* surface dissociation step CH3NC(CH3)NCH* + * → CH2NC(CH3)NCH* + H* on Al/Ru-terminated RuAl(110): harmonic transition-state theory on r²SCAN+rVV10//rev-vdW-DF2 (remark: the same calculation in rev-vdW-DF2 missed its lab check on barriers; the slab's lower magnetic state isn't used) log10 of the forward rate constant in s⁻¹ (200 °C) 6.8, log10 of the forward rate constant in s⁻¹ (300 °C) 7.7, log10 of the forward rate constant in s⁻¹ (400 °C) 8.4, log10 of the backward rate constant in s⁻¹ (300 °C, per site at unit coverages) 6.0
* reaction Sc(Me-amd)Cp2* → Sc(cyclo[CCHCHCHCH])(Me-amd)(Cp)* + H* on Al/Sc-terminated Al3Sc(111) precovered with 10.3 Sc per nm², 2.03 nm² cell, Me-amd: N,N'-dimethylacetamidinate: optB88-vdW//rev-vdW-DF2 (remark: the same calculation in rev-vdW-DF2 missed its lab check on clean surfaces' barriers; the program warned about an electronic state; an adsorbate's ring lies on the surface, and has nearly left its metal; an adsorbed state may be short-lived; it may split as it lands; the barrier may be far too high, as the path may not begin at the reactant's lowest pose; the surface itself rearranges; the barrier may be far too high, as the top wasn't joined to the reactant; no saddle, as the path falls straight to the products) energy of the proposed path's top above the adsorbed reactant 0.41 eV
* surface reaction Mo(C6H6)2* → Mo(cyclo[CCHCHCHCHCH])(C6H6)* + H* on Mo(321) with a preadsorbed CO coverage of 6.6 per nm², slab area 1.67 × 10⁻¹⁴ cm² per cell: r²SCAN+rVV10//rev-vdW-DF2 (remark: the same calculation in rev-vdW-DF2 missed its lab check on clean surfaces' barriers; it binds differently on the clean surface) energy of the transition state less that on the clean surface, both relative to the gas 2.56 eV
* amorphous ZrO2 on amorphous Al2O3, O atom (bonded to 1 Al at 1.76 Å and 2 Zr at 2.00 to 2.39 Å; 2.1 Å from the defect's centre; 0.4 Å into the amorphous ZrO2 from the interface) at an O vacancy (charge +1; spin moment 1 μB; 0.5 Å into the amorphous Al2O3 from the interface) in a stack: PBEsol ΔSCF on HSE06 geometries (remark: atoms' shifts narrowly missed their lab check; one small model of the interface; the mean of any spin-split line) core-level O 1s binding-energy shift (relative to the mean line inside the amorphous ZrO2 without the defect) 0.78 eV
* solid C12H37B2N5Si2 (SMILES CN(C)B(N[Si](C)(C)C)N(B(N(C)C)N(C)C)[Si](C)(C)C), molecular solid crystallizing in P21/c, primitive cell containing 4 formula units: r²SCAN-D4//rev-vdW-DF2 (remark: the same calculation in rev-vdW-DF2 missed its lab check on differences between like compounds) static sublimation energy (no vibrations) 105.0 kJ/mol, sublimation enthalpy at 298 K 101.1 kJ/mol, D4 dispersion part of the static sublimation energy 75.6 kJ/mol
* Hf on W's site in amorphous W36Si14N50, mean over sites: r²SCAN (remark: not checked against measurements; a learned potential made the glass; sites were chosen for an easy hop of the host's atom) barrier to hop into a neighbouring W vacancy 1.36 eV
* alpha-aluminum(III) oxide [R-3c, No. 167], Cl(O)–O(i) center, charge 0, spin 1/2, about C1 symmetry, nucleus: O with 4 Al at 1.78 to 2.03 Å, 2.2 Å from the atom with the most spin: r²SCAN on HSE06 geometries (remark: this charge is never the stable one; in a test radical the isotropic part was over 25% off the all-electron value) isotropic ¹⁷O hyperfine coupling a -26.1 MHz, axial ¹⁷O hyperfine coupling b (A∥ = a + 2b) -6.69 MHz
* β-Si3N4(0001) with 6.0 NH2 and 6.0 NH per nm², etch step (*N)2(*NH)SiF + HF(g) + H2O(g) → (*N)2SiF2···*NH2 + H2O(g) (HF adding across the Si-N back bond (to *NH), with H2O as the proton's relay; biaxially strained by +4%), 1.62 nm² cell: RPBE//r²SCAN+rVV10 (remark: not checked against measurements) co-adsorption energy of both molecules before reaction (negative if bound) -0.66 eV
* the third transition state in the aqueous cleavage of the Si-O bond of Si(OH)2F-OSi(OH)3 (a cluster model of SiO2) by acid hydrolysis with H3O⁺, 1 further explicit water, etchant at 1 mol/L, associative path; at this point: H transfer: ωB97M-V/SMD//B3LYP-D4 Si-O Wiberg bond order (bond to the leaving group) 0.33, intrinsic atomic orbital charge on the central Si 1.97 e, intrinsic atomic orbital charge on the leaving O -0.83 e
* aqueous [Ca(NO3)(OH)(H2O)5], distorted pentagonal bipyramidal, singlet, ligand bound by 1 O; ligand, in any protonation state: nitrate: ωB97M-V/SMD//B3LYP-D4 with no outer waters Wiberg bond order from Ca to the ligand's O 0.06, Wiberg bond order from Ca to hydroxide 0.08, lowest Wiberg bond order from Ca to water 0.04, highest Wiberg bond order from Ca to water 0.06
* wurtzite AlN with Zn on 8.33% of the cation sites and Ti on 8.33% of the cation sites, (0001) film at -3% biaxial strain, one quasi-random Al40Zn4Ti4N48 cell, lowest unconstrained path found for polarization reversal in 48 formula units: HSE06 on r²SCAN+rVV10 geometries (remark: not checked against measurements; may be too low) switching barrier 86.1 meV per formula unit
* Ti-for-Si substitution at one site in the top plane of the Si-terminated C49-TiSi2(021) surface, b the longest axis and a the shortest: BEEF-vdW on rescaled rev-vdW-DF2 geometries (remark: the same calculation in rev-vdW-DF2 missed its lab check on pure metals; the real surface would probably be partly covered by its own adatoms; metastable, as the impurity lies lower away from the site) substitution energy (Ti taken from solid Ti, Si returned to solid Si) 0.71 eV, segregation energy (from the like site 5.4 Å deep, negative if this site is favored) 0.11 eV
* silicon (111) surface, initially bare with a (2×2) adatom and rest-atom structure, with 15.6 × 10¹⁴ Br atoms/cm² adsorbed, removal of one surface atom as SiBr3(g), periodic surface cell, 1.53 nm² in area: rev-vdW-DF2//r²SCAN+rVV10 (remark: not checked against measurements; a rebuilt layer, which a real surface needn't reach; an upper bound) removal energy (at the easiest site found, with any ligands taken from the surface) 1.92 eV
* clean β-Ga2O3(010), ordered monolayer of the alcohol C8H18O (R-OH → RO* + H*, R = octyl, H* on a surface anion), Γ = 4.37 molecules nm⁻², 3/cell: rev-vdW-DF2 (remark: not checked against measurements; the uncoated surface has a lower, rebuilt form) reaction energy per molecule (from the uncoated surface and the gas, negative if favourable) -2.36 eV, reaction energy per area (from the uncoated surface and the gas, negative if favourable) -10.3 eV/nm²
* Cu6Sn5 [C2/c, No. 15], η′-phase structure, axes b < c < a, β = 98°, in shear on (110) along [1-10], other stresses relaxed: r²SCAN distance between the Cu-Sn neighbours that the load stretches most (at 0% shear strain) 2.841 Å, distance between the Cu-Sn neighbours that the load stretches most (at 1.4% shear strain) 2.862 Å, distance between the Cu-Sn neighbours that the load stretches most (at 3.5% shear strain) 2.894 Å, distance between the Cu-Sn neighbours that the load stretches most (at 7% shear strain) 2.957 Å, distance between the Cu-Sn neighbours that the load stretches most (at 10.5% shear strain) 3.051 Å, distance between the Cu-Sn neighbours that the load stretches most (at 14% shear strain) 3.186 Å
* GeSe2 (amorphous), reaction Se-Se + H2S → Se-SH + H-Se of one molecule with one Se-Se bond, at one 2.34 Å bond picked for a low transition state and for a low product, with the attacked Se bonded to 1 Se and 1 Ge, and the leaving Se to 1 Se and 1 Ge at an angle of 101° to the bond, in the product: r²SCAN+rVV10 (remark: a learned potential made the glass) Bader charge of the attacked Se -0.10 e, Bader charge of the leaving Se -0.17 e, Bader charge of the molecule's S -0.12 e, Bader charge of the transferred H -0.04 e
* antipolar orthorhombic (Pbca) HfO2 with Sc on 9.38% of the cation sites and V on 9.38% of the cation sites, stress-free, one quasi-random Hf26Sc3V3O64 cell: r²SCAN (remark: not checked against measurements) energy relative to the polar Pca21 phase 17.1 meV per formula unit
* a shorted capacitor of polar (Pca21) ZrO2 (111) between Ru(0001) electrodes, 6 cation planes thick, hcp Ru strained to fit the film, abrupt single-domain model, polarization counted from cubic fluorite, with 1/2 F added for each outermost cation at its top interface: r²SCAN+rVV10 (remark: not checked against measurements; rough, as the potential in the film isn't linear) difference between the polarities in the two interfaces' mean electron barrier (polarized up minus down) 0.06 eV
* C diffusion along the Σ9 (221)[1-10] symmetric tilt grain boundary in fcc Cu: RPBE (remark: the same calculation in r2SCAN missed its lab check) migration barrier of the interstitial C (along [1-10]) 0.28 eV, migration barrier of the interstitial C (along [11-4]) 0.98 eV
* free-standing (001) slab of monoclinic (P21/c) Hf0.5Zr0.5O2 with 6 cation layers, Hf and Zr in alternate planes, 2×1 cell, bare, doped with 1 La for Hf and 1 F for O per 53 Å² cell, dopants in the outermost cation layer at the face with the lower vacuum level before doping: r²SCAN+rVV10 (remark: not checked against measurements) shortest distance from La to F 2.70 Å, mean change in the bond vectors far from the dopants 0.00 Å
* 4H-carborundum, Hg(Si), 4H polytype, charge -1, spin 1/2, on the hexagonal site of Si, about C1 symmetry, nucleus: Hg with 4 C at 2.15 to 2.22 Å, part of the defect, 2.22 Å from the atom with the most spin: HSE (remark: the isotropic part lacks core polarization) principal ¹⁹⁹Hg hyperfine value (smallest in size) -525 MHz, principal ¹⁹⁹Hg hyperfine value (middle in size) -1041 MHz, principal ¹⁹⁹Hg hyperfine value (largest in size) -1088 MHz
* tetragonal strontium titanium trioxide [I4/mcm, No. 140], Vac(Ti), μ_tot(q = -3) = 1 μB, μ_tot(q = -4) = 0 μB: DD-r²SCAN (remark: one charge is never the lowest (negative U); depends on the cell's size; may include a distortion of the host itself; such values missed their lab check) vertical emission energy if radiative (electron capture at charge -3) 1.20 eV, vertical photoionization energy (hole release from charge -3) 2.55 eV
* amorphous Ta2O5 with 4.7 OH/nm², reaction O-H* + O-Zr(C5H5)(NMe2)2* → (O)2Zr(C5H5)(NMe2)* + HNMe2 (later ligand exchange; following O-H* + ZrCp(NMe2)3 → O-Zr(C5H5)(NMe2)2* + HNMe2; the grafted Zr is bonded to one O of the surface; one surface proton has also moved), slab model with a 1.27 nm² lateral cell: RPBE//r²SCAN+rVV10 (remark: r2SCAN+rVV10 missed its lab check on barriers; a higher saddle may lie on the way; one patch of a glass that a learned potential made; the forward barrier counts from a state in which a bond has already changed; the saddle covers only a later part of the step; the saddle covers only part of the step; the saddle may be that of another motion; the starting surface has a lower form) reverse barrier (from the adsorbed products) 0.07 eV
* monoclinic ZrO2 [P21/c], Os on Zr's site, charge -1, spin 1/2, about C1 symmetry, nucleus: O with 3 Zr at 2.14 to 2.29 Å and 1 Os at 2.21 Å, 2.21 Å from the atom with the most spin: DD-PBE0 on HSE06 geometries isotropic ¹⁷O hyperfine coupling a -4.00 MHz, axial ¹⁷O hyperfine coupling b (A∥ = a + 2b) -2.29 MHz, quadrupole coupling eQVzz/h of ¹⁷O -2.50 MHz, net spin on the atom (in its Voronoi cell) 0.015 electrons
* reaction SiHCl3* → SiCl3* + H* on Si-terminated tetragonal MoSi2(112) precovered with 2.4 (CH3)3CN per nm², slab area 1.65 × 10⁻¹⁴ cm² per cell: harmonic transition-state theory on r²SCAN+rVV10//rev-vdW-DF2 (remark: the same calculation in rev-vdW-DF2 missed its lab check on clean surfaces' barriers; the barrier may be too low, as DFT didn't follow the whole path; may be too fast, as any rise to the separated fragments isn't counted) log10 of the forward rate constant in s⁻¹ (200 °C) 6.4, log10 of the forward rate constant in s⁻¹ (300 °C) 7.5, log10 of the forward rate constant in s⁻¹ (400 °C) 8.4, log10 of the reaction probability per collision from the gas (300 °C, if the layer doesn't block it) -5.6
* beryllium monoxide [P63mc, No. 186], (10-10) face, Be atom 0.56 Å beneath the top atom of a 18.7 Å wurtzite slab, relaxed with 1×1 periodicity, cleaved between layers separated by 1.56 Å, Be and O exposed on each face: r²SCAN outward displacement from the bulk site 0.17 Å, lateral displacement from the bulk site 0.70 Å, Bader charge 1.73 e, shortest Be-O distance 1.564 Å
* reaction OH* → H* + O* on Si-terminated IrSi(011) (axes b < a < c) precovered with 15.3 Si per nm², slab area 1.57 × 10⁻¹⁴ cm² per cell: harmonic transition-state theory on r²SCAN+rVV10//rev-vdW-DF2 (remark: the same calculation in rev-vdW-DF2 missed its lab check on clean surfaces' barriers; the barrier may be too high, as the path starts above the reactants' lowest state; the surface itself rearranges; the layer is metastable) log10 of the forward rate constant in s⁻¹ (200 °C) 4.5, log10 of the forward rate constant in s⁻¹ (300 °C) 5.8, log10 of the forward rate constant in s⁻¹ (400 °C) 6.8
* nickel [Fm-3m, No. 225], unsupported 3-nm-thick nanosheet with (111) faces, made, decomposed using atomic-sphere projections, conduction along [10-1] at 300 K, film of 15 atomic planes: GGA-PBEsol share of the ballistic conductance (layer 1 from the top) 7.0 %, share of the ballistic conductance (layer 2 from the top) 6.5 %, share of the ballistic conductance (layer 3 from the top) 6.2 %, share of the ballistic conductance (layer 4 from the top) 6.7 %, share of the ballistic conductance (layer 5 from the top) 6.8 %, share of the ballistic conductance (layer 6 from the top) 6.7 %
* hydroxylated m-HfO2(001) surface at a bridging OH coverage of 7.6 nm⁻², band of the antisymmetric Hf-O stretch of OH bonded to two Hf (mixed with the bend of OH bonded to two Hf; symmetric Hf-O stretch of OH bonded to two Hf; 3 modes per cell) at the reacting site before the step O-H* + MoO2Cl2 → O-MoO2Cl* + HCl, computational cell 1.1 nm² in area: r²SCAN+rVV10 mean length of the stretching bonds 2.151 Å, Cartesian force constant between the bond's two atoms (along the bond) 5.0 eV/Å²
* polar orthorhombic (space group No. 29) HfO2 co-substituted with Al (3.12% of cation sites) and Sc (3.12% of cation sites) plus compensating O-site vacancies (1.56% of O sites), cell and ions relaxed to zero stress, single Hf30AlScO63 SQS cell, single-domain state, 1 along the long axis, 3 along P measured from the fluorite phase: HSE (remark: not checked against measurements) elastic constant C11 348 GPa, elastic constant C22 400 GPa, elastic constant C33 385 GPa, elastic constant C23 125 GPa, elastic constant C13 95 GPa, elastic constant C12 133 GPa
* polar orthorhombic (Pca21) ZrO2 with Y on 3.12% of the cation sites and H on 1.56% of the anion sites, stress-free, one quasi-random Zr31YO63H cell, single domain, axis 1 the long one and 3 along the polarization as counted from fluorite: GGA-PBEsol (remark: not checked against measurements) elastic constant C11 359 GPa, elastic constant C22 371 GPa, elastic constant C33 360 GPa, elastic constant C23 125 GPa, elastic constant C13 112 GPa, elastic constant C12 144 GPa
* α-quartz SiO2(0001) with 9.7 geminal silanol groups/nm², dosed with 2.8 HF/nm², one impact of a neutral 25 eV Ar atom, incident along the normal, on a line that passes 1.49 Å from H 2.4 Å above the top and 1.65 Å from O 1.6 Å above the top, slab at 0 K, depths below the host's highest atom, negative above it: r²SCAN molecular dynamics (remark: the total energy wasn't well conserved; one trajectory, not a mean) kinetic energy of the projectile (at 1.2 fs) 25.03 eV, kinetic energy of the projectile (at 7.1 fs) 25.01 eV, kinetic energy of the projectile (at 13 fs) 24.70 eV, kinetic energy of the projectile (at 18.9 fs) 23.26 eV, kinetic energy of the projectile (at 25 fs) 20.63 eV, kinetic energy of the projectile (at 31.5 fs) 17.59 eV